First-principles data

| formula | system | functional | remark | result |
|---|---|---|---|---|
| aminated m-HfO2(001) with 3.8 bridging NH2/nm² and 3.8 bridging OH/nm² | C atom (in C5HF6O2; bonded to 3 F and C; one of 2 alike) of reacted hexafluoroacetylacetone (enol) (split into C5HF6O2 (on Hf) and H (on O)), surface coverage 0.95 nm⁻² | r2SCAN+rVV10 | the surface is metastable, as it has a lower form; other products may be lower | C-F bond distance 1.34 angstrom; d(C–C) 1.54 angstrom; vertical offset Δz from the highest non-H atom of the pre-adsorption surface 4.3 angstrom |
| bare monoclinic ZrO2(-111) | C atom (in CF; bonded to F, and to O and Zr of the surface) of reacted CF2 (split into CF (on O and Zr) and F (on Zr)), coverage 0.75 per nm² | r2SCAN+rVV10 | other products may be lower | C-F bond distance 1.34 angstrom; C(adsorbate)-O(surface) bond distance 1.23 angstrom; C(adsorbate)-Zr(surface) bond distance 2.33 angstrom; vertical offset Δz from the highest non-H atom of the pre-adsorption surface 0.9 angstrom |